Simulation summary

compound  space group  case  method  net magnetization [Bohr magnetons per atom]  lab value
tetragonal Pb2FeBiO6  P4/mmm, tetragonal  -  RPBE  0.37  -
tetragonal Mn3NiN  P-4m2, tetragonal  -  DFT-PBEsol  0.00  -
monoclinic FeNbO2Se2  P2/m, monoclinic  moments aligned ferromagnetically  DFT-r2SCAN  0.72  -
Pd3Fe  Pm-3m  on the lattice of Co3Fe  DFT-PBEsol  0.92  unstrained Pd3Fe (Cu3Au type, Pm-3m): saturation moment per atom = 1.1 μB (polycrystal, atomically ordered, extrapolated to 0 K, magnetisation)
tetragonal Mg3PdCo8  P-4m2, tetragonal  -  revPBE  1.02  -
trigonal Ta3Ti3C4  P3m1, trigonal  -  DFT-PBE  0.11  -
BaFe3Ni6P5  P63/mmc  -  DFT-PBE  0.02  -
orthorhombic Cd3MnTe4  Pmm2, orthorhombic  +1.5% isotropic strain within the (001) plane  B3LYP  0.00  -
trigonal V2SSe3  P3m1, trigonal  -  PBE+D3(BJ)  0.28  -
L12 Fe3Ni  Pm-3m  -  WC  1.49  -
cubic RuFeNiAl  F-43m, cubic  -  DFT-PBE  1.02  -
tetragonal MnFe3  P4/mmm, tetragonal  -2% isotropic strain within the (110) plane  DFT-PBE  1.85  -
rhombohedral Y4MnFe2B6  R-3m, rhombohedral  -  DFT-PBE  0.00  -
MgEu  Pm-3m  -3% uniaxial strain along [001], other dimensions held  DFT-PBE  3.58  -
hexagonal YFe2  P63/mmc, hexagonal  -  revPBE  0.99  YFe2 (phase not stated): saturation moment per atom = 1 μB (crystalline compound, not amorphous)
rhombohedral BiFeO3  -  -1.5% isotropic strain within the (0001) plane  DFT-PBE  0.00  BiFeO3 (perovskite): saturation moment per atom = 0.01 μB (in a saturating field, 5 K, weak ferromagnetism of canted antiferromagnet, epitaxial film, SQUID magnetometry)